Relaxed structures from a DFT study of Mg on Al's site near the interface of amorphous Al2O3 on amorphous InGaZnO4

They can include metastable forms and reference structures, such as a clean host or a free molecule. Learned potentials proposed many of the starting structures, and made any amorphous part.

A periodic cell (Al51Ga20In20MgO158Zn20, charge -1), relaxed in HSE06:
270
Lattice="11 0 0 0 11 0 0 0 25.6374" pbc="T T T"
O 7.694 9.622 0.206
O 0.294 9.909 0.233
Ga 8.268 3.76 0.274
In 2.549 3.904 0.481
Zn 6.897 0.266 0.615
Zn 3.554 0.531 0.643
O 5.575 7.037 0.617
In 9.422 9.109 1.048
Ga 5.616 5.252 1.097
O 8.955 5.323 1.06
In 10.931 6.137 1.135
In 3.56 7.438 1.052
O 1.393 7.696 1.129
O 5.84 3.233 1.182
O 3.754 5.293 1.416
O 3.048 2.179 1.636
O 9.026 2.69 1.611
Zn 10.932 2.893 1.607
O 3.344 9.814 1.57
O 0.359 0.972 1.724
Zn 1.478 9.611 1.82
O 0.844 4.472 2.211
O 5.814 0.294 2.324
O 9.66 7.53 2.512
Ga 5.81 2.107 2.57
O 8.845 10.531 2.595
O 6.368 5.552 2.893
Zn 8.422 5.778 2.906
Ga 10.403 0.29 3.118
O 4.279 7.705 3.076
Ga 2.849 2.007 3.431
In 4.285 9.878 3.434
Zn 8.838 2.852 3.519
O 0.444 9.716 3.501
O 1.065 6.713 3.738
O 7.149 2.055 3.843
O 4.598 2.663 3.884
Ga 10.743 7.974 3.944
Zn 4.967 4.671 3.982
Ga 1.345 4.867 3.967
O 2.925 0.342 4.146
In 7.387 10.898 4.139
O 9.273 4.547 4.264
Zn 2.879 7.12 4.27
In 6.004 7.32 4.276
O 1.666 3.003 4.378
O 6.027 9.38 4.405
O 10.134 1.464 4.515
O 3.199 5.186 4.597
O 7.879 6.915 5.027
Zn 1.631 10.169 5.043
O 2.98 8.821 5.152
Ga 5.707 2.397 5.5
O 6.147 4.207 5.55
O 8.727 10.079 5.56
Zn 0.129 2.946 5.673
O 10.615 8.114 5.742
O 0.837 4.891 5.893
In 8.218 5.019 5.95
O 6.571 0.871 5.954
O 5.069 6.839 6.135
In 2.783 4.023 6.373
In 9.778 0.534 6.513
O 4.143 2.316 6.595
In 8.643 8.226 6.576
Zn 0.269 6.537 6.703
O 0.829 10.729 6.737
In 3.881 8.291 6.941
Zn 2.752 0.93 7.111
O 9.746 2.588 7.069
O 1.497 2.522 7.195
O 4.163 10.388 7.312
Zn 5.623 5.38 7.378
O 9.385 6.31 7.375
O 1.723 7.684 7.622
In 6.377 10.816 7.681
O 7.437 4.426 7.791
O 7.059 8.814 7.832
Ga 0.821 9.299 7.926
O 3.977 4.489 8.015
O 8.439 0.421 8.177
In 8.09 2.556 8.521
Ga 4.412 2.712 8.56
O 6.084 1.89 8.67
O 10.139 9.063 8.674
In 0.243 3.014 8.812
Zn 8.561 5.508 9.013
O 4.198 8.32 9.038
O 3.336 1.163 9.122
Ga 3.888 10.216 9.2
O 5.915 6.103 9.277
O 1.978 9.764 9.357
O 10.966 1.099 9.579
O 9.442 3.791 9.649
Zn 2.25 7.584 9.58
In 6.294 8.129 9.651
O 5.697 10.379 9.805
O 1.656 3.895 10.027
In 9.37 10.922 10.005
Zn 1.673 0.511 10.144
O 8.327 7.05 10.235
Ga 9.985 7.904 10.162
O 4.508 3.431 10.38
Ga 4.694 5.287 10.363
O 0.482 6.922 10.414
Zn 6.139 1.238 10.563
O 8.091 1.497 10.61
O 3.216 6.421 10.77
Ga 2.86 3.022 11.196
O 9.742 9.368 11.329
In 1.184 5.32 11.617
O 2.183 1.412 11.726
In 9.203 2.839 11.742
O 3.385 9.353 11.866
O 5.442 5.924 12.027
Zn 7.543 6.262 11.977
Ga 4.224 7.51 11.988
O 5.896 8.474 11.961
O 5.255 1.209 12.248
O 10.95 3.684 12.278
O 8.119 4.51 12.404
Zn 4.999 10.321 12.412
O 2.838 4.26 12.524
O 10.137 1.079 12.806
Ga 0.959 1.258 13.079
Ga 9.796 8.93 13.126
O 8.3 7.748 13.221
Zn 4.356 4.895 13.442
O 0.548 8.273 13.443
Ga 2.293 9.104 13.354
O 3.275 7.343 13.525
Ga 5.941 2.028 13.702
O 0.583 5.613 13.654
O 7.79 2.174 13.788
Ga 6.689 8.428 13.772
O 1.551 10.743 13.939
O 5.878 3.831 14.024
Al 0.071 3.991 14.067
Al 7.761 4.047 14.065
O 6.25 10.177 14.079
O 1.03 2.532 14.347
O 9.498 9.928 14.616
Al 0.651 6.974 14.669
In 9.31 1.059 14.799
O 9.45 3.799 14.847
O 7.48 5.571 15.037
O 3.125 9.219 15.119
O 5.752 7.596 15.224
Al 3.658 7.497 15.339
O 5.323 1.442 15.383
O 4.142 5.69 15.359
O 10.207 7.228 15.627
O 1.988 6.765 15.749
Al 1.97 10.426 15.685
Al 6.189 10.921 15.681
Al 5.845 5.677 15.829
O 3.091 3.403 15.853
Al 1.424 2.524 16.097
O 0.682 4.266 16.104
Al 2.466 5.047 16.104
Al 8.637 6.486 16.069
Al 9.843 8.965 16.079
O 7.828 0.308 16.222
O 2.259 0.998 16.322
Al 4.609 2.752 16.428
O 8.195 8.244 16.366
O 0.48 9.653 16.386
O 10.542 1.869 16.46
Al 9.834 3.567 16.667
O 5.764 4.091 16.78
O 5.535 9.737 16.794
Al 6.52 8.211 16.936
O 8.087 2.791 17.242
O 8.934 5.129 17.192
O 3.972 7.654 17.3
O 6.674 6.384 17.356
Al 7.299 4.303 17.626
O 2.737 10.149 17.685
Al 7.901 1.137 17.781
O 4.305 1.926 17.938
O 2.531 5.213 17.872
Al 4.202 9.3 17.86
O 1.546 2.581 18.063
Al 0.995 9.575 18.1
Al 2.641 1.048 18.156
Al 2.749 6.874 18.353
O 10.323 3.506 18.495
O 6.49 0.515 18.642
Al 10.892 1.784 18.636
Al 1.149 4.307 18.632
O 1.382 7.936 18.564
O 10.197 9.088 18.565
O 9.332 0.797 18.747
O 6.745 8.487 18.71
O 0.881 0.209 18.818
O 0.111 5.744 18.87
Al 7.208 6.777 19.148
Al 9.459 5.043 19.215
O 7.479 4.735 19.326
O 8.946 6.829 19.322
Al 10.7 7.429 19.277
Al 5.126 1.487 19.478
O 4.554 9.332 19.633
Al 9.474 10.291 19.66
Al 6.381 9.945 19.814
O 3.347 0.863 19.88
O 3.47 6.739 19.962
O 1.859 4.257 20.34
O 5.952 6.372 20.335
O 0.452 1.916 20.431
O 6.003 2.787 20.435
O 7.995 10.162 20.52
Al 0.968 0.201 20.712
Al 6.157 4.609 20.787
Al 4.857 7.744 20.781
O 2.04 9.753 20.818
O 5.578 0.341 20.875
O 9.781 4.705 20.939
O 0.122 7.46 20.996
Al 3.74 10.436 20.953
Al 2.957 5.467 21.058
O 10.442 10.375 21.078
O 6.215 8.773 21.438
Al 1.295 2.999 21.464
O 4.374 4.54 21.598
Al 6.606 1.656 21.811
Al 0.086 5.765 21.806
Al 1.668 8.176 21.772
O 3.605 8.31 21.992
O 8.271 2.34 22.235
O 1.846 6.283 22.151
Al 7.588 9.608 22.16
O 7.188 4.838 22.282
Al 8.871 4.205 22.388
O 0.991 0.478 22.515
O 2.681 2.471 22.487
O 0.454 3.969 22.63
O 3.848 10.99 22.72
Al 4.139 3.366 22.901
Al 10.603 10.236 22.867
O 6.99 0.12 22.996
O 9.075 9.069 22.98
O 5.602 2.401 23.102
O 9.855 5.914 23.095
Al 2.452 0.873 23.29
O 0.776 8.869 23.264
O 5.031 6.479 23.44
Al 4.162 7.953 23.63
Al 6.566 5.774 23.689
Al 5.326 10.867 23.716
Al 9.29 7.434 23.751
Al 8.695 1.717 23.854
O 7.642 7.071 24.119
O 10.003 0.539 24.171
O 9.309 3.543 24.186
O 5.269 9.209 24.21
Al 0.084 3.947 24.315
O 4.047 3.5 24.664
O 2.809 7.984 24.744
O 2.133 0.559 24.948
Al 5.725 2.698 24.992
O 6.641 4.553 25.045
Al 1.047 8.379 24.997
O 5.183 0.868 25.202
O 7.499 1.982 25.154
O 0.994 5.122 25.229
O 10.293 7.658 25.215
Mg 6.581 8.237 25.218
O 0.561 2.582 25.335
Al 0.43 0.744 25.492

A periodic cell (Al51Ga20In20MgO158Zn20, charge +1), relaxed in HSE06:
270
Lattice="11 0 0 0 11 0 0 0 25.6374" pbc="T T T"
O 5.378 6.882 -0.001
O 0.244 9.918 0.221
Ga 8.324 3.678 0.278
O 7.685 9.61 0.345
In 2.502 3.872 0.489
Zn 6.851 0.265 0.603
Zn 3.612 0.491 0.683
O 8.952 5.285 1.001
Ga 5.558 5.043 1.097
In 10.903 6.095 1.096
In 3.372 7.443 1.141
O 1.283 7.708 1.129
O 5.797 3.14 1.182
In 9.437 9.094 1.156
O 3.743 5.339 1.349
O 3.318 9.703 1.545
O 3.039 2.173 1.619
O 9.038 2.631 1.617
O 0.386 0.916 1.736
Zn 10.944 2.838 1.666
Zn 1.454 9.729 1.807
O 5.532 0.291 2.095
O 0.863 4.447 2.181
O 9.696 7.453 2.527
Ga 5.779 2.01 2.587
O 6.361 5.587 2.736
O 8.901 10.444 2.751
Zn 8.43 5.73 2.855
O 4.444 7.686 2.98
Ga 10.454 0.279 3.19
Ga 2.886 1.984 3.421
In 4.372 9.883 3.379
Zn 8.809 2.783 3.542
O 0.492 9.682 3.514
O 1.216 6.702 3.686
O 7.138 1.876 3.806
O 4.627 2.651 3.89
Ga 1.387 4.843 3.943
Ga 10.846 7.905 3.921
Zn 5.06 4.675 4.012
O 2.96 0.297 4.075
O 9.2 4.524 4.205
Zn 3.034 7.078 4.288
In 6.107 7.399 4.323
O 6.158 9.459 4.335
O 1.704 2.972 4.358
In 7.641 10.889 4.449
O 10.113 1.515 4.47
O 3.258 5.146 4.555
Zn 1.725 10.092 5.018
O 7.94 6.949 5.074
O 3.149 8.798 5.107
Ga 5.737 2.347 5.521
O 6.226 4.149 5.5
Zn 0.119 2.791 5.643
O 10.716 8.035 5.711
O 0.826 4.819 5.823
In 8.261 5.026 5.943
O 8.936 10.15 5.89
O 6.697 0.916 6.104
O 5.111 6.794 6.092
In 2.775 3.947 6.307
O 4.142 2.249 6.553
Zn 0.341 6.46 6.678
In 8.79 8.211 6.699
O 1.02 10.651 6.758
In 3.985 8.267 6.959
In 9.972 0.403 7.144
Zn 2.776 0.852 7.099
O 9.747 2.507 7.148
O 1.487 2.475 7.17
Zn 5.639 5.348 7.387
O 9.459 6.237 7.364
O 4.25 10.342 7.359
O 1.867 7.569 7.574
O 7.447 4.437 7.776
O 7.056 8.777 7.826
In 6.434 10.808 7.814
O 3.971 4.451 7.939
Ga 0.943 9.155 7.865
In 8.049 2.568 8.544
Ga 4.37 2.692 8.516
O 10.218 8.902 8.463
O 8.398 0.38 8.555
O 6.045 1.905 8.669
In 0.242 3.043 8.776
Zn 8.566 5.533 9.001
O 3.318 1.139 9.088
O 4.246 8.275 9.071
Ga 3.903 10.168 9.243
O 10.907 0.987 9.31
O 5.922 6.058 9.293
O 2.003 9.694 9.347
O 9.458 3.838 9.64
Zn 2.282 7.524 9.572
In 6.329 8.098 9.653
O 5.664 10.401 9.922
Zn 1.627 0.49 9.997
O 1.624 3.913 10.015
Ga 10.005 7.964 10.081
O 8.34 7.091 10.207
O 4.476 3.408 10.358
Ga 4.704 5.262 10.389
O 0.485 6.95 10.4
In 9.355 0.251 10.526
Zn 6.009 1.387 10.578
O 7.936 1.786 10.717
O 3.205 6.375 10.793
Ga 2.821 3.017 11.167
O 9.752 9.378 11.297
O 2.083 1.405 11.596
In 1.196 5.354 11.622
In 9.148 3.116 11.703
O 3.42 9.332 11.829
O 5.416 5.903 12.047
Zn 7.508 6.386 11.978
Ga 4.228 7.492 11.994
O 5.928 8.426 11.988
O 5.199 1.225 12.286
O 10.951 3.711 12.301
Zn 5.062 10.312 12.306
O 10.088 1.033 12.485
O 2.807 4.205 12.541
O 8.089 4.669 12.482
Ga 0.89 1.249 12.957
Ga 9.809 8.93 13.102
O 8.308 7.789 13.258
Ga 2.301 9.117 13.3
Zn 4.335 4.856 13.444
O 0.548 8.289 13.427
O 3.248 7.36 13.519
Ga 5.956 2.025 13.708
O 0.597 5.632 13.657
O 7.817 2.214 13.791
Ga 6.689 8.457 13.807
O 1.514 10.758 13.846
O 5.871 3.825 14.045
Al 0.053 4.02 14.098
Al 7.727 4.099 14.106
O 6.267 10.209 14.076
O 0.819 2.417 14.331
O 9.513 9.998 14.568
Al 0.647 7.004 14.661
In 9.301 1.102 14.786
O 9.416 3.862 14.868
O 7.441 5.604 15.089
O 3.087 9.25 15.096
O 5.724 7.625 15.245
O 4.111 5.708 15.344
Al 3.625 7.525 15.326
O 5.332 1.463 15.392
O 10.194 7.275 15.609
Al 1.911 10.461 15.589
Al 6.189 10.943 15.681
O 3.052 3.397 15.785
O 1.965 6.789 15.766
Al 5.801 5.725 15.853
O 0.671 4.263 16.017
Al 9.815 9.016 16.047
Al 1.376 2.518 16.058
Al 2.444 5.051 16.067
Al 8.639 6.521 16.06
O 7.83 0.337 16.227
O 2.214 1 16.287
O 0.458 9.693 16.35
Al 4.588 2.786 16.39
O 8.172 8.279 16.352
O 10.489 1.891 16.479
Al 9.789 3.592 16.675
O 5.719 4.133 16.795
O 5.528 9.772 16.808
Al 6.501 8.237 16.942
O 8.931 5.181 17.217
O 8.057 2.854 17.254
O 3.949 7.684 17.288
O 6.639 6.413 17.392
Al 7.26 4.373 17.628
O 2.724 10.191 17.71
Al 7.896 1.19 17.771
O 2.504 5.213 17.839
Al 4.176 9.329 17.841
O 4.269 1.959 17.902
O 1.523 2.592 18.035
Al 2.619 1.069 18.114
Al 0.98 9.603 18.055
Al 2.71 6.885 18.306
O 10.329 3.542 18.489
O 1.361 7.969 18.55
O 10.179 9.117 18.532
O 6.475 0.587 18.641
Al 10.881 1.808 18.637
Al 1.165 4.309 18.659
O 6.718 8.52 18.724
O 0.855 0.21 18.828
O 9.314 0.847 18.758
O 0.14 5.761 18.94
Al 9.46 5.078 19.193
Al 7.204 6.815 19.158
O 7.447 4.784 19.342
O 8.944 6.861 19.311
Al 10.692 7.468 19.266
Al 5.096 1.567 19.438
O 4.537 9.387 19.636
Al 9.487 10.326 19.635
Al 6.374 10.011 19.778
O 3.312 0.94 19.863
O 3.461 6.759 19.914
O 1.94 4.235 20.343
O 0.463 1.927 20.43
O 5.916 2.88 20.441
O 5.96 6.437 20.389
O 7.992 10.193 20.479
Al 0.981 0.2 20.707
Al 4.835 7.809 20.716
Al 6.163 4.676 20.794
O 5.559 0.418 20.858
O 9.74 4.726 20.92
O 2.104 9.745 20.881
Al 3.751 10.553 20.899
O 0.074 7.511 20.998
Al 2.948 5.524 21.061
O 10.449 10.377 21.067
Al 1.314 3 21.465
O 6.173 8.848 21.454
Al 6.584 1.726 21.768
O 4.39 4.729 21.784
Al 0.031 5.789 21.765
Al 1.628 8.163 21.777
O 1.773 6.28 22.123
O 3.647 8.059 22.073
Al 7.597 9.65 22.108
O 8.245 2.378 22.198
O 7.168 4.863 22.328
Al 8.887 4.197 22.379
O 1.001 0.481 22.514
O 2.692 2.477 22.515
O 0.408 3.952 22.602
O 3.836 10.954 22.693
Al 4.126 3.398 22.931
Al 10.597 10.256 22.856
O 7.027 0.169 22.967
O 9.048 9.091 22.964
O 5.586 2.416 23.088
O 9.817 5.921 23.076
Al 2.456 0.861 23.307
O 0.744 8.864 23.268
Al 5.345 10.926 23.638
Al 9.304 7.463 23.717
Al 4.084 8.118 23.733
Al 8.651 1.677 23.802
Al 6.694 5.705 23.798
O 9.988 0.542 24.135
O 7.638 7.101 24.09
O 9.297 3.522 24.169
O 5.062 6.555 24.233
O 5.295 9.272 24.2
Al 0.08 3.914 24.298
O 4.072 3.546 24.69
O 2.751 8.047 24.805
O 2.147 0.538 24.967
Al 5.708 2.646 24.987
Al 0.965 8.405 25.017
O 5.158 0.873 25.122
O 7.488 1.96 25.138
O 6.661 4.52 25.111
Mg 6.654 8.341 25.135
O 0.994 5.108 25.191
O 10.237 7.667 25.213
O 0.552 2.568 25.345
Al 0.429 0.739 25.488
